Relaxed structures from a DFT study of these cases:
- tetrakis(dimethylamido)hafnium adsorbed on a full inhibitor layer of 3-hexyne (bound by hexyne → C6H9* + ½ H2; 3.2 per nm²) on bare cubic TaN(100), distorted
- the reaction Hf(NMe2)4 → C8H23HfN4* + H* (by C-H scission, on the surface's metal atoms; Hf(NMe2)4 = tetrakis(dimethylamido)hafnium) at a full inhibitor layer of 3-hexyne (bound by hexyne → C6H9* + ½ H2; 3.2 per nm²) on bare cubic TaN(100), distorted
- tetrakis(dimethylamido)hafnium adsorbed on a full inhibitor layer of 3-hexyne (bound by hexyne → C6H9* + ½ H2; 3.2 per nm²), less one molecule per cell, on bare cubic TaN(100), distorted
- the reaction Hf(NMe2)4 → C8H23HfN4* + H* (by C-H scission, on the surface's metal atoms; Hf(NMe2)4 = tetrakis(dimethylamido)hafnium) at a full inhibitor layer of 3-hexyne (bound by hexyne → C6H9* + ½ H2; 3.2 per nm²), less one molecule per cell, on bare cubic TaN(100), distorted
- the reaction Hf(NMe2)4 → Hf(NMe2)3* + NMe2* (Hf(NMe2)4 = tetrakis(dimethylamido)hafnium) at a full inhibitor layer of 3-hexyne (bound by hexyne → C6H9* + ½ H2; 3.2 per nm²), less one molecule per cell, on bare cubic TaN(100), distorted

They can include metastable forms and reference structures, such as a clean host or a free molecule. Learned potentials proposed many of the starting structures, and made any amorphous part.

A slab (C32H60HfN52Ta48), relaxed in r2SCAN+rVV10 with the first 32 atoms held:
193
Lattice="12.4087 0 0 0 12.4087 0 0 0 27.5" pbc="T T F"
N 0 0 6
N 3.102 0 6
N 6.204 0 6
N 9.306 0 6
Ta 1.551 1.551 6
Ta 4.653 1.551 6
Ta 7.755 1.551 6
Ta 10.858 1.551 6
N 0 3.102 6
N 3.102 3.102 6
N 6.204 3.102 6
N 9.306 3.102 6
Ta 1.551 4.653 6
Ta 4.653 4.653 6
Ta 7.755 4.653 6
Ta 10.858 4.653 6
N 0 6.204 6
N 3.102 6.204 6
N 6.204 6.204 6
N 9.306 6.204 6
Ta 1.551 7.755 6
Ta 4.653 7.755 6
Ta 7.755 7.755 6
Ta 10.858 7.755 6
N 0 9.306 6
N 3.102 9.306 6
N 6.204 9.306 6
N 9.306 9.306 6
Ta 1.551 10.858 6
Ta 4.653 10.858 6
Ta 7.755 10.858 6
Ta 10.858 10.858 6
N 1.546 1.733 8.045
N 10.839 4.825 8.038
N 1.548 7.904 8.048
N 4.663 1.415 8.101
N 7.765 1.729 8.053
Ta 3.292 3.107 8.126
Ta 6.02 3.145 8.134
N 1.539 4.468 8.054
N 7.788 4.457 8.069
N 4.647 7.542 8.076
N 7.748 7.917 8.057
Ta 12.22 9.238 8.127
Ta 9.473 9.29 8.123
N 1.541 10.651 8.052
N 7.735 10.653 8.112
N 10.874 11.029 8.051
Ta 2.94 12.4 8.111
Ta 0.171 0.028 8.176
N 10.859 1.386 8.175
Ta 9.513 3.106 8.161
Ta 12.217 3.095 8.173
N 4.639 4.805 8.214
Ta 6.359 6.139 8.205
Ta 0.127 6.214 8.235
Ta 2.946 6.172 8.205
Ta 9.16 6.189 8.194
N 10.832 7.583 8.196
Ta 3.245 9.272 8.241
Ta 6.02 9.3 8.193
N 4.662 11.009 8.152
Ta 6.368 12.382 8.174
Ta 9.137 12.403 8.151
Ta 7.764 1.481 10.13
Ta 7.72 7.669 10.146
Ta 10.887 10.801 10.128
Ta 1.628 10.905 10.143
N 3.136 0.103 10.185
Ta 1.498 4.717 10.158
Ta 4.656 7.837 10.192
N 9.352 0.006 10.337
Ta 1.562 1.5 10.347
N 3.097 3.073 10.329
Ta 7.714 4.683 10.336
N 0.007 9.315 10.317
N 0.037 2.994 10.381
N 6.139 3.041 10.38
N 9.308 3.053 10.361
Ta 10.962 4.595 10.383
N 3.113 6.211 10.439
N 6.12 6.192 10.412
N 9.301 6.169 10.407
N 12.328 6.291 10.433
Ta 1.508 7.785 10.374
N 9.318 9.245 10.351
Ta 7.78 10.832 10.381
Ta 4.6 10.948 10.447
N 6.231 12.394 10.383
N 12.395 12.359 10.399
N 6.196 9.32 10.488
N 3.104 9.345 10.552
Ta 10.851 1.47 10.848
Ta 4.716 1.414 10.881
Ta 4.57 4.649 10.865
Ta 10.753 7.775 10.902
H 2.119 11.203 12.252
N 7.95 10.937 12.368
C 1.838 0.978 12.511
C 7.788 4.671 12.544
C 4.162 12.073 12.494
H 8.266 0.6 12.613
H 0.16 4.43 12.595
C 11.464 4.532 12.593
C 1.444 7.859 12.599
C 5.323 4.903 12.741
C 11.477 8.291 12.731
H 8.049 8.867 12.658
C 10.875 0.811 12.816
C 4.715 1.063 12.79
C 10.853 2.134 12.77
H 7.885 3.61 12.81
H 8.728 5.137 12.842
C 2.606 12.078 12.771
C 4.027 4.662 12.878
H 5.326 8.865 12.91
H 0.532 9.793 12.941
H 0.847 0.9 12.965
H 2.355 1.797 13.018
H 1.278 6.838 12.963
C 10.337 7.659 12.964
H 2.417 8.191 12.957
H 11.296 5.504 13.057
H 4.184 7.511 13.123
C 7.762 12.159 13.106
H 6.703 0.008 13.188
H 6.695 6.396 13.16
C 7.94 9.791 13.232
C 6.627 5.309 13.312
C 0.37 8.75 13.25
C 10.918 3.416 13.496
H 10.333 11.305 13.556
H 2.351 5.546 13.745
C 4.783 8.272 13.655
H 6.475 2.885 13.762
H 9.898 3.665 13.813
H 7.014 9.736 13.812
H 2.338 11.748 13.812
H 12.004 11.727 13.77
C 10.987 12.141 13.833
H 2.335 3.82 13.866
C 3 4.688 13.957
H 8.768 9.824 13.954
H 8.569 7.398 14.147
H 8.182 12.083 14.115
C 4.761 1.677 14.163
H 4.03 2.488 14.195
C 9.646 7.204 14.208
H 5.528 7.712 14.239
H 9.719 6.112 14.263
H 0.431 8.739 14.348
H 11.502 3.316 14.424
H 6.686 5.152 14.4
N 3.969 9.119 14.497
C 6.118 2.246 14.562
Hf 4.305 11.105 14.618
H 6.86 1.468 14.727
H 4.403 1.014 14.976
H 2.653 7.557 15.028
H 1.798 0.777 15.106
C 10.709 0.2 15.26
H 9.716 0.649 15.334
C 3.542 4.811 15.38
H 4.269 5.622 15.442
H 10.233 8.899 15.439
H 6.05 2.844 15.475
C 10.225 7.807 15.486
C 3.253 8.346 15.497
H 11.432 0.961 15.561
H 11.256 7.478 15.633
H 4.042 3.897 15.702
H 6.351 8.944 15.705
N 5.964 11.017 15.842
H 10.766 11.782 15.972
C 1.938 0.309 16.082
H 2.738 5.021 16.088
H 2.581 8.99 16.063
N 2.998 11.729 16.067
H 3.947 7.861 16.2
H 7.737 9.916 16.221
C 6.642 9.817 16.289
H 9.645 7.507 16.362
H 0.981 12.271 16.383
H 5.754 0.596 16.535
H 7.414 12.391 16.568
C 6.358 12.114 16.706
H 2.159 1.112 16.804
H 6.409 9.604 17.345
H 3.997 10.481 17.449
C 3.19 11.214 17.415
H 2.275 10.727 17.785
H 6.238 11.836 17.765
H 3.433 12.023 18.12

A slab (C24H36N48Ta48), relaxed in r2SCAN+rVV10 with the first 32 atoms held:
156
Lattice="12.4087 0 0 0 12.4087 0 0 0 22.5" pbc="T T F"
N 0 0 6
N 3.102 0 6
N 6.204 0 6
N 9.306 0 6
Ta 1.551 1.551 6
Ta 4.653 1.551 6
Ta 7.755 1.551 6
Ta 10.858 1.551 6
N 0 3.102 6
N 3.102 3.102 6
N 6.204 3.102 6
N 9.306 3.102 6
Ta 1.551 4.653 6
Ta 4.653 4.653 6
Ta 7.755 4.653 6
Ta 10.858 4.653 6
N 0 6.204 6
N 3.102 6.204 6
N 6.204 6.204 6
N 9.306 6.204 6
Ta 1.551 7.755 6
Ta 4.653 7.755 6
Ta 7.755 7.755 6
Ta 10.858 7.755 6
N 0 9.306 6
N 3.102 9.306 6
N 6.204 9.306 6
N 9.306 9.306 6
Ta 1.551 10.858 6
Ta 4.653 10.858 6
Ta 7.755 10.858 6
Ta 10.858 10.858 6
N 10.847 4.83 8.037
Ta 2.886 0.037 8.077
Ta 9.143 0.009 8.149
N 4.629 1.425 8.112
N 7.729 1.71 8.06
N 1.504 1.754 8.068
Ta 3.275 3.11 8.144
Ta 6.015 3.158 8.118
N 1.524 4.474 8.06
N 7.772 4.47 8.074
N 4.639 7.536 8.069
N 1.562 7.917 8.066
N 7.775 7.922 8.069
Ta 9.492 9.289 8.117
N 1.583 10.664 8.062
N 7.722 10.687 8.106
N 10.859 11.037 8.059
Ta 0.15 0.032 8.21
N 10.851 1.396 8.174
Ta 9.488 3.114 8.157
Ta 12.211 3.098 8.177
N 4.627 4.809 8.218
Ta 6.353 6.146 8.219
Ta 0.134 6.233 8.24
Ta 2.935 6.177 8.173
Ta 9.166 6.185 8.196
N 10.847 7.596 8.182
Ta 3.295 9.276 8.166
Ta 6.034 9.3 8.169
Ta 12.257 9.26 8.16
N 4.589 11.009 8.174
Ta 6.231 12.403 8.297
Ta 10.914 10.839 10.138
Ta 1.486 10.878 10.125
N 3.043 0.011 10.161
Ta 7.768 1.476 10.153
Ta 1.471 4.697 10.155
Ta 7.693 7.718 10.155
Ta 4.736 7.865 10.17
Ta 7.74 10.846 10.186
N 3.094 3.055 10.314
N 6.165 3.113 10.347
Ta 1.525 1.47 10.393
N 0.019 3.031 10.427
N 9.285 3.05 10.355
Ta 10.921 4.61 10.395
Ta 7.662 4.737 10.371
N 3.098 6.232 10.381
N 6.104 6.217 10.443
N 9.297 6.216 10.415
Ta 1.483 7.71 10.371
N 9.292 9.313 10.365
N 12.401 9.286 10.413
N 3.116 9.375 10.381
N 9.308 12.377 10.393
N 12.313 6.251 10.451
Ta 4.721 11.086 10.501
N 12.354 12.392 10.48
Ta 4.79 1.437 10.611
N 6.213 9.363 10.562
N 6.395 12.37 10.63
Ta 4.506 4.685 10.843
Ta 10.833 1.48 10.875
Ta 10.77 7.814 10.871
C 4.214 12.29 12.313
H 2.309 11.212 12.502
C 1.89 0.969 12.559
C 11.18 4.625 12.634
C 7.654 4.677 12.598
C 1.564 7.668 12.599
C 4.884 1.041 12.654
C 5.183 4.905 12.742
C 10.625 0.838 12.826
C 10.792 2.15 12.792
H 7.723 3.597 12.81
C 3.89 4.624 12.828
H 12.258 4.82 12.752
C 11.514 8.09 12.75
H 1.58 6.613 12.899
C 10.198 7.996 12.857
H 2.531 8.079 12.925
C 2.786 12.148 12.879
H 2.355 1.845 13.025
H 8.588 5.109 12.971
H 10.713 5.53 13.034
H 0.919 0.833 13.052
H 0.568 9.455 13.31
C 6.467 5.248 13.389
H 6.526 6.347 13.386
C 0.424 8.364 13.365
C 10.807 3.429 13.524
H 1.865 4.598 13.533
H 9.473 11.604 13.465
H 8.401 8.842 13.562
H 11.187 11.409 13.694
C 10.375 12.146 13.789
H 7.233 1.515 13.871
H 9.799 3.573 13.934
C 2.884 4.454 13.913
H 8.601 7.154 13.939
C 9.146 8.106 13.898
C 5.063 1.637 14.004
H 5.047 2.727 13.965
H 2.846 11.979 13.963
H 2.918 3.406 14.232
H 11.465 3.357 14.402
H 6.493 4.952 14.449
H 0.432 8.121 14.437
C 6.433 1.19 14.543
H 6.485 0.102 14.623
H 4.28 1.303 14.698
H 3.112 6.409 14.822
C 3.136 5.358 15.117
C 10.236 0.196 15.238
H 10.236 9.409 15.24
H 9.419 0.914 15.332
C 9.678 8.471 15.28
H 6.618 1.625 15.528
H 11.151 0.686 15.573
H 4.116 5.152 15.551
H 10.356 7.698 15.645
H 2.38 5.203 15.89
H 10.031 11.767 15.908
H 8.868 8.584 16.004
